{"compound": "ordered W0.875Mo0.125", "space_group": "P-4m2", "system": "Mn dopant on a W site (site 3 of 3), 14.3% Mn-doped", "method": "DFT (PBEsol)", "density of states within about 0.4 eV of the Fermi level [states/eV per atom]": 0.653, "spin polarisation near the Fermi level [%]": 11.95, "net spin moment of the cell [μB]": 0.943, "largest spin moment on one atom [μB]": 1.082}
{"compound": "16H polytype of cadmium iodide", "space_group": "P63mc", "system": "free-standing 2D crystal, layer count 3", "method": "r2SCAN+D3(BJ)", "electron affinity [eV]": 3.8}